First-principles data

- Cu2Ge [P4/nmm], neutral Cu-on-Ge antisite, 24-atom cell, Cu-rich: BEEF-vdW (remark: doubtful: it includes the strain energy of another functional's geometry) ΔEf 0.62 eV
- BiO6Ru2Sc [No. 146], neutral interstitial oxygen (O_i), 30 atoms per supercell, pure elements as reference: r2SCAN ΔEf -0.23 eV